* bond scission in SiH3CH3* to give CH3* and SiH3* on Si-terminated NbSi2(10-12) with a pre-existing Br adlayer of 6.5 atoms per nm², in-plane cell area 1.53 nm²: rev-vdW-DF2 (remark: this method missed its lab check on clean surfaces' barriers; the surface itself rearranges; the layer rearranges into a higher form than its reference, and a lower one may exist; the clean surface was searched harder than the layer; it binds differently on the clean surface) ΔE_TS relative to the clean surface (gas-phase reference for both) 1.08 eV
* first intermediate in the aqueous cleavage of the Si-N bond of Si(NH2)(OH)2-NHSiH3 (a cluster model of silicon nitride) by OH⁻ with N(CH3)4⁺, 3 further explicit waters, etchant at 1 mol/L, its parts already together, associative path; at this point: adduct: B3LYP-D4/C-PCM d(Si–N) for the bond to the leaving group 1.750 Å
* 4H-carborundum, Si antisite on the C site adjacent to a vacancy on the C sublattice, both on k sites of C, spin moment 0 μB in charge state +2 and 1 μB in charge state +1: DD-r2SCAN (remark: such values missed their lab check) vertical emission energy for radiative electron capture at charge state +2 1.65 eV, optical ionization energy (vertical) for electron detrapping from charge +1 2.74 eV, vertical emission energy for radiative capture of a hole by the defect in charge state +1 0.76 eV, vertical hole photoionization energy of the defect in charge state +2 1.85 eV
* rutile titanium(IV) oxide (P4_2/mnm), Rh substituting for Ti, charge +1, spin 1, about Cs symmetry, nucleus: Ti with 6 O at 1.82 to 2.16 Å, 3.66 Å from the atom with the most spin, mean of 2 alike: PBEsol on HSE06 geometries (remark: hardly checked against measurements for such a metal) isotropic HFCC of titanium-47 0.41 MHz, A_dip(⁴⁷Ti) (A∥ = A_iso + 2A_dip) -0.40 MHz
* gaseous ScCl3(NH3), name: amminetrichloroscandium: binary-encounter-Bethe (BEB) theory on G0W0 levels//ωB97X-D3(BJ) (remark: not checked against measurements) total electron impact ionisation cross-section at 100 eV 16.4 Å², total electron impact ionisation cross-section at 200 eV 12.8 Å², total electron impact ionisation cross-section at 500 eV 7.38 Å², total electron impact ionisation cross-section at 1000 eV 4.44 Å²
* m-hafnium dioxide, Si substituting for Hf adjacent to Ta substituting for Hf, charge 0, spin 1/2, about C1 symmetry, nucleus: O with 1 Si at 1.67 Å and 2 Hf at 2.13 to 2.18 Å, 1.67 Å from the atom with the most spin: r2SCAN on HSE06 geometries (remark: in a test radical the isotropic part was over 25% off the all-electron value) ¹⁷O Fermi contact term -68.5 MHz, ¹⁷O anisotropic HFCC A_aniso (A∥ = A_iso + 2A_aniso) -8.76 MHz
* RuAl (ruthenium monoaluminide) (Pm-3m), atomic nitrogen adsorbed on the (110) surface, N line density of one atom per 10.3 Å of ledge, unreconstructed vicinal (5 4 -1) face with ledges along [1-11] and terraces 10.9 Å across: r2SCAN+rVV10 on rescaled PBEsol geometries (remark: this method missed its lab check; run without spin, though a magnetic state may lie lower) terrace-to-step segregation energy (lowest-energy site on each, positive for enrichment at steps) 0.23 eV, change in step line energy upon N segregation from the terrace to the step edge -22 meV/Å, log10 of the step-to-terrace site occupancy ratio (most stable site of each, dilute Boltzmann estimate at 25 °C) 3.9, log10 of the step-to-terrace site occupancy ratio (most stable site of each, dilute Boltzmann estimate at 200 °C) 2.5, log10 of the step-to-terrace site occupancy ratio (most stable site of each, dilute Boltzmann estimate at 400 °C) 1.7
* Si2Cl6* dissociation to 2 SiCl3* on Mo3Si(110) (Si-terminated) with a preadsorbed PF3 coverage of 3.0 nm⁻², in-plane cell area 1.35 nm²: r2SCAN+rVV10//rev-vdW-DF2 (remark: the same calculation in rev-vdW-DF2 missed its lab check on clean surfaces' barriers; the layer rearranges into a higher form than its reference, and a lower one may exist; only an estimate, as no saddle converged; it binds differently on the clean surface; the clean surface's value is doubtful) ΔE_TS relative to the clean surface (gas-phase reference for both) 0.47 eV